Calculated properties

With LAK on r2SCAN geometries, we obtain for BP (space group F-43m) doped with Be to 2.7×10²¹ cm⁻³ (6.25% substitution of B) (periodic charge-neutral doping, pristine r2SCAN lattice constants, SOC not included) (remark: not checked against measurements) a v_doped/v_undoped (band velocity at the Fermi surface, supercell folding corrected) of 0.98, a Fermi-surface spectral weight of the unfolded band of 80 %, a fraction of the band's weight on beryllium at the Fermi surface of 6.3 % and a percentage contribution of the replaced atom to the undoped band at the Fermi level of 2.7 %.
Calculations on the reaction H(surface) + HF(g) → F(surface) + H2(g) on partially F-substituted Ge(100)-(2×1):H (one H per dimer atom, 3.1 H nm⁻² exchanged for F) (1.28 nm² surface cell) with rev-vdW-DF2//r2SCAN+rVV10 (remark: r2SCAN+rVV10 missed its lab check on metals) yield an average ΔE of reaction over the coverage range from zero to the present coverage of -0.37 eV and a mean energy of reaction for raising the coverage from 1.6 per nm² to this value of -0.35 eV.
With LAK on r2SCAN geometries, we obtain for the P-4m2 phase of Si3Ge in which thallium substitutes for 4.17% of the silicon atoms (1.5×10²¹ dopants per cm³) (ordered alloy, neutral dopants (periodic supercell), site neighbored by 2 Si and 2 Ge, pristine r2SCAN lattice, site symmetry mm2, spin-orbit coupling excluded) (remark: not checked against measurements; another form is close in energy, and other methods may prefer it) a shift on doping of the fourth-lowest level into which the valence band edge splits of 0.442 eV and a spectral weight of the fourth-lowest level into which the valence band edge splits of 37 %.
With binary-encounter-Bethe (BEB) theory on G0W0 levels//ωB97X-D3(BJ), we obtain for gaseous LaEt3 (name: triethyllanthanum) (remark: not checked against measurements) a Maxwellian electron-impact ionization rate coefficient at Te = 2 eV of 2.1e-15 m³/s, a Maxwellian electron-impact ionization rate coefficient at Te = 3 eV of 1.1e-14 m³/s, a Maxwellian electron-impact ionization rate coefficient at Te = 5 eV of 5.2e-14 m³/s and a Maxwellian electron-impact ionization rate coefficient at Te = 10 eV of 2.2e-13 m³/s.
With HSE06 on r2SCAN geometries, we obtain for an O atom (bonded to 2 In and 2 Ga; to 1 In and 2 Ga without the defect; 2.63 Å from the defect) at interstitial H (charge -1; as H on metal; nearest metals Ga at 1.6 Å, In at 2.3 Å, Zn at 2.7 Å, In at 2.8 Å and In at 3.3 Å) in amorphous oxide with a metal composition of In:Ga:Zn = 3:2:1 (remark: such values missed their lab check; a learned potential made the glass; usually not the lowest form at this charge) a ¹⁷O C_Q of -3.50 MHz.
Calculations on an O vacancy near the interface of orthorhombic Hf0.5Zr0.5O2(100) on amorphous Al2O3 (0.8 Å into the orthorhombic Hf0.5Zr0.5O2 from interface 1, total charge 0, reaction: the O vacancy + H2 → 2 H on its cations) with DFT (r2SCAN) (remark: one path at one site in one model; the bonds that change differ from those named; the start was held apart, and is no minimum; a carrier stays in the bands, so the reacting atoms have another charge; only H's modes are counted; not checked against measurements) yield a change in forward barrier height due to zero-point energy, for hydrogen of -0.074 eV, a zero-point energy correction to the forward activation energy, with deuterium of -0.052 eV, a zero-point contribution to the barrier of the back reaction with hydrogen of -0.144 eV, a ZPE(transition state) − ZPE(final state) for deuterium of -0.102 eV, a zero-point energy correction to the reaction energy, with hydrogen of 0.070 eV and a reaction ZPE change, products minus reactants, with D of 0.050 eV.
Calculations on a Ti_{i} center in CdMg3Te4 in No. 215 (alloy with ordered site occupancies) with r2SCAN+rVV10 with HSE06 band edges (remark: a lower state may be missing; spin-orbit coupling matters here, and is left out; less sure for a partly filled d or f shell; the host's gap may be too narrow) yield a charge-state transition level (+2/+1) referenced to the VBM of 1.27 eV, a charge-state transition level (+2/+1) under the CBM of 1.48 eV, a charge-state transition level (+1/0) referenced to the VBM of 2.73 eV and a charge-state transition level (+1/0) under the CBM of 0.02 eV.
Calculations on an O atom (bonded to 2 In and 2 Zn; 3.26 Å from the defect) at interstitial H (charge -1; as a hydroxyl; nearest metals Zn at 2.5 Å, Zn at 2.7 Å, In at 2.8 Å, Zn at 2.8 Å and In at 3.1 Å) in a-In-Zn-O (cation ratio In:Zn = 1:2) with DFT (r2SCAN) (remark: not checked against measurements; a learned potential made the glass; it may ionize in a larger cell; metals trap two of the electrons, and in HSE06 such forms are almost never as stable as charge +1; includes a lasting rearrangement of the glass; without the cell's charged background, about 0.2 eV higher per unit of positive charge; with the core hole its sign may differ) yield an initial-state oxygen 1s core-electron binding energy minus its mean value in the film without defects of 0.14 eV and an initial-state O 1s core-level binding energy shift relative to the same atom in the defect-free structure of 0.03 eV.
Calculations on Be migration by the vacancy mechanism in Al3Sc in Pm-3m (on Al's site, paired with a vacancy of Al, rich limits set by the pure elements or spontaneous vacancies, ignoring other compounds) with RPBE on r2SCAN geometries (remark: the same calculation in r2SCAN missed its lab check; diffusion in real samples may be far faster) yield an activation energy of diffusion with equilibrium vacancies, Al-rich of 2.36 eV and an activation energy of diffusion with equilibrium vacancies, Sc-rich of 1.78 eV.
With RPBE//rev-vdW-DF2, we obtain for the reaction of adsorbed MoBr4 with adsorbed hydrogen to form adsorbed MoBr3 and adsorbed HBr on Mo/Si-terminated tetragonal MoSi2(110) (remark: the saddle is only one stage's, and another may be higher; DFT didn't follow the whole path; the saddle is mainly another motion than the bond's breaking) a ΔE‡ from the separately adsorbed reactants of 1.86 eV.
Calculations on the Nb_{Mo}-N_{S} complex in 2H-MoS2 in No. 194 (2H polytype, at the measured lattice, charge -1, Cs symmetry, local vibrational mode: the highest of 4) with DFT (r2SCAN) yield a proportion of the vibrational mode's kinetic energy localised on the nitrogen of the defect of 0.87, a mode KE fraction on one Mo (2.00 Å from defect N) of 0.03, a mode KE fraction on one Mo (2.01 Å from defect N) of 0.03, a mode KE fraction on one Nb (2.03 Å from defect N) of 0.03 and an inclination to the c axis of the motion of the nitrogen atom in the defect of 3 deg.
With LAK ΔSCF on r2SCAN geometries, we obtain for a Ga atom (neighbours O at 1.82, 1.83, 1.87 and 1.92 Å; nearest metal Ga at 2.98 Å; 2.06 Å from the defect) at an O vacancy (charge +2; the missing O was bonded to 3 Ga; nearest metals Ga at 2.0 Å, Ga at 2.1 Å, Ga at 2.7 Å, Ga at 2.9 Å and Ga at 3.3 Å) in a-Ga-Zn-O (cation ratio Ga:Zn = 5:1) (remark: not checked against measurements; a learned potential made the glass; includes a lasting rearrangement of the glass; without the cell's charged background, about 0.2 eV higher per unit of positive charge) a Ga 2p core-level binding energy shift relative to the Ga average in the defect-free film of 0.63 eV.
With HSE06 ΔSCF on r2SCAN+rVV10 geometries, we obtain for an N atom (bonded to H, C and Si; one of 2 alike) of intact adsorbed SiH2(NHtBu)2 on F-terminated m-HfO2(-111) (18.3 F nm⁻²) (areal coverage of 0.76 per square nanometer) (remark: not checked against measurements; the surface is metastable, as it has a lower form; a bond of the surface opens) a core-level N 1s binding-energy shift (relative to N bonded to H, C and Si in gaseous SiH2(NHtBu)2) of 0.14 eV.
Calculations on a regular Si-O bond near the interface of HfSiO4 on Si(001) (0.1 Å into the Si from interface 1, the upper (001) face of Si against HfSiO4, total charge 0, reaction: Si-O + HF → Si-F + H-O) with RPBE (remark: one path at one site in one model; no saddle lies above both ends; not checked against measurements) yield a forward barrier height of 1.67 eV.
With r2SCAN + one-dimensional multiphonon theory with HSE06 coupling, we obtain for the N_{Si}-B_{Si} complex in Si (total magnetic moment 0 μB for q = 0 and 1 μB for q = -1) (remark: from an extrapolated curve; other routes probably dominate; such values missed their lab check badly, and real capture can be far faster) a hole-capture cross section of the -1 charge state at room temperature, direct multiphonon process of 7.3e-22 cm².
With LAK on r2SCAN geometries, we obtain for an O atom (bonded to 1 In and 2 Ga at 1.83 to 2.09 Å) in amorphous oxide with a metal composition of In:Ga:Zn = 1:4:1 (quenched sample no. 5, free of defects) (remark: such values missed their lab check; a learned potential made the glass) a ¹⁷O C_Q of 5.30 MHz.
Calculations on aqueous Ge–O bond hydrolysis in the SiGe oxide cluster model Ge(OH)F2-OSiH3 (3 additional explicit water molecules, pure water, associative mechanism) with LC-ωPBE-D3(BJ)/SMD//B3LYP-D4 (remark: this method missed its lab check; no saddle was found, so a constrained structure stands in for it; in ωB97M-V/SMD it lies below a neighboring minimum, so is no barrier from that side) yield a Gibbs energy of activation Δ‡G for TS1 measured from the isolated reactants (formation of the Ge-O bond, 25 °C) of 18.1 kJ mol⁻¹.
With r2SCAN + T-matrix, we obtain for a C_{Zr} center in monoclinic O2Zr (neutral, C relaxed off-center, resembling a vacancy-interstitial pair) (remark: not checked against measurements; the host's anharmonic force constants fit less well than usual) a lowest phonon resonance frequency (sharp or broad resonance) in the scattering phase shifts of 5.5 THz.
With ωB97X-D3(BJ), we obtain for the gas-phase abstraction Cu(P(CH3)3)(acac) + Cl → Cu(P(CH2)(CH3)2)(acac) + HCl (acac: acetylacetonate) a first reactant's reacting C–H bond length of 1.10 Å, a Mayer bond order in reactant 1 of the C–H bond involved in the reaction of 0.94, an atomic charge of Cu in the first reactant from Hirshfeld population analysis of 0.29 e and a Hirshfeld partial charge on C at the reaction center of the first reactant of -0.17 e.
Calculations on a surface O atom (bonded to Ir, and to C of the adsorbate; 0.7 Å above the adsorbate-free surface's top heavy atom) beside reacted Co(CO)3(NO) (split into C2CoNO3 (on Ir) and CO (on Ir and O)) on Ir(111)-(2×2) with 0.25 ML of O in fcc sites (areal coverage of 0.98 per square nanometer) with r2SCAN on r2SCAN+rVV10 geometries (remark: other products may be lower) yield a ground-state Bader charge of O of -1.05 e and a net Bader charge of the core-ionized oxygen atom, core-hole charge included of -0.70 e.
Calculations on the reaction HI* → H* + I* on Al/Co-terminated CoAl(110) precovered with 3.3 I per nm² (0.91 nm² cell) with r2SCAN+rVV10//rev-vdW-DF2 (remark: not checked against measurements; the slab's lower magnetic state isn't used) yield a ΔE of reaction with adsorbates at infinite separation of -2.76 eV.
Calculations on the H_{i}-Mg_{C} complex in diamond (C) (charge +1, spin 1, about C3v symmetry, nucleus: C with 4 C at 1.47 to 1.56 Å, 1.47 Å from the atom with the most spin, mean of 6 alike) with DD-PBE0 on HSE06 geometries yield a carbon-13 contact hyperfine coupling of -6.73 MHz, a b(¹³C) (where A∥ = a + 2b) of 1.32 MHz and a Voronoi spin population of the atom of 0.011 electrons.
With r2SCAN+rVV10, we obtain for the reaction Ga* + NH3(g) → Ga(NH3)* at the added Ga atom (originally bonded to 6 F) on GaF3(01-12) with one added GaF3 unit (2.01 nm² surface cell) (remark: not checked against measurements) a ΔE_rxn for the ligand-uptake step of -1.79 eV.
Calculations on a Zn atom (neighbours O at 1.91, 1.97, 2.02 and 2.16 Å; nearest metal Zn at 2.77 Å) in amorphous Ga-Zn oxide (Ga:Zn = 1:5) (defect-free, quenched sample 3) with LAK ΔSCF on r2SCAN geometries (remark: not checked against measurements; a learned potential made the glass) yield a Zn 2p core-level binding energy shift relative to the Zn average in the defect-free film of -0.29 eV.